First-principles data

Formula & Symmetry & System & Functional & Remark & Distance between Er and its nearest neighbor C in the +1 charge state [Å] & Er off-site displacement, q = +1 [Å] & Distance between Er and its nearest neighbor C in the 0 charge state [Å] & Er off-site displacement, q = 0 [Å] \\
\hline
3C-silicon carbide & F-43m, #216 & Er-on-C substitution & DD-RSH-CAM & this charge state isn't settled & 2.44 & 0.91 & 2.44 & 0.90 \\